When a sheet of PbGe3SSe2Te is calculated with SevenNet-l3i5 (machine-learned potential), the energy of mixing from Pb4SSe2Te and Ge4SSe2Te as such sheets is 28.64 meV/atom.